crystal	space group	system	functional	remark	defect formation enthalpy ΔHf [eV]
Ba2Sr3InGa5	P-6m2, #187	neutral Ga vacancy (4-fold site), 33-atom cell, from the pure elements	PET-OMat-S (machine-learned potential)	-	1.48
CaPd3Ge2	P63/mmc	neutral Pd vacancy (7-fold site), 36-atom cell, from the pure elements	r2SCAN meta-GGA	-	1.23
LaRu2GeP	I4mm, #107	neutral interstitial La, 25-atom cell, from the pure elements	r2SCAN meta-GGA	-	6.30
V2TiMoS8	Pmm2, #25	neutral Mo-on-vanadium antisite (site 1 of 2), 24-atom cell, from the pure elements	rVV10	-	0.47
Fe3RhCo2	P4/mmm, #123	neutral Rh vacancy, 24-atom cell, from the pure elements	DFT (PBEsol)	-	1.76
CaAg6Al6	C2/m, #12	neutral Ag vacancy (site 2 of 3), 26-atom cell, from the pure elements	HSE06 hybrid DFT	doubtful: it includes the strain energy of another functional's geometry	0.92
NiSbAs	Pmn21, #31	neutral Ni-on-As antisite, 24-atom cell, from the pure elements	r2SCAN meta-GGA	-	1.66
Y6RhIn2	P-62m	neutral In-on-Y antisite (14-fold site), 27-atom cell, from the pure elements	HSE06 hybrid DFT	doubtful: it includes the strain energy of another functional's geometry	-0.65
Ga2Al4As3Sb3	P3m1, #156	neutral As vacancy (next to 4 Al), 48-atom cell, from the pure elements	r²SCAN+D4	-	4.12
PbGeP2O8	C2/c	neutral Pb-on-P antisite, 48-atom cell, from the pure elements	MACE-MPA-0 (machine-learned potential)	-	7.94
Pd5Si	Cmcm	neutral Si vacancy, 36-atom cell, Si-rich	r²SCAN+D3(BJ)	-	2.55
SrPd6Si4	P-6m2, #187	neutral Pd vacancy (11-fold site), 33-atom cell, from the pure elements	BEEF-vdW	doubtful: it includes the strain energy of another functional's geometry	1.82
LaYSc6	P-6m2	neutral La-on-Sc antisite (site 2 of 2), 24-atom cell, from the pure elements	MACE-MPA-0 (machine-learned potential)	-	0.26
KAgO2	Pmmm, #47	neutral O vacancy, 32-atom cell, from the pure elements	HSE06 hybrid DFT	doubtful: it includes the strain energy of another functional's geometry	1.27
As2SSe2	R-3m	neutral Li interstitial, 35-atom cell, from the pure elements	OFR2	doubtful: it includes the strain energy of another functional's geometry	-0.78
CaPb4S5	I4/m, #87	neutral Pb vacancy, 30-atom cell, from the pure elements	N12	doubtful: it includes the strain energy of another functional's geometry	2.56